Computed values

gaseous MgO⁺, doublet, cation of: magnesium monoxide
functional: ωB97X-D3(BJ)
Hirshfeld charge on Mg: 1.29 e
Hirshfeld charge on O: -0.29 e
Hirshfeld spin population on the Mg atom: 0.02
Hirshfeld spin population on the O atom: 0.98

gaseous MgCl(NHtBu)⁻, doublet, anion of: (tert-butylamido)chloromagnesium
functional: ωB97X-D3(BJ)
Hirshfeld charge on Mg: 0.02 e
Hirshfeld charge on Cl: -0.49 e
Hirshfeld charge on the tert-butylamido ligand: -0.53 e
Hirshfeld spin population on the Mg atom: 0.88
Hirshfeld spin population on the Cl atom: 0.05
Hirshfeld spin population on the tert-butylamido ligand: 0.07

gaseous MgCl(OSiMe3)⁻, doublet, anion of: chloro(trimethylsiloxo)magnesium
functional: ωB97X-D3(BJ)
Hirshfeld charge on Mg: 0.10 e
Hirshfeld charge on Cl: -0.48 e
Hirshfeld charge on the trimethylsiloxo ligand: -0.62 e
Hirshfeld spin population on the Mg atom: 0.89
Hirshfeld spin population on the Cl atom: 0.05
Hirshfeld spin population on the trimethylsiloxo ligand: 0.05

gaseous MgCl(SH)⁻, doublet, anion of: chloro(sulfanyl)magnesium
functional: ωB97X-D3(BJ)
Hirshfeld charge on Mg: 0.00 e
Hirshfeld charge on Cl: -0.51 e
Hirshfeld charge q(SH): -0.49 e
Hirshfeld spin population on the Mg atom: 0.87
Hirshfeld spin population on the Cl atom: 0.05
Hirshfeld spin population on the sulfanyl ligand: 0.08

gaseous MgMe⁺, singlet, cation of: methylmagnesium
functional: ωB97X-D3(BJ)
Hirshfeld charge on Mg: 1.05 e
total Hirshfeld charge of the methyl group: -0.05 e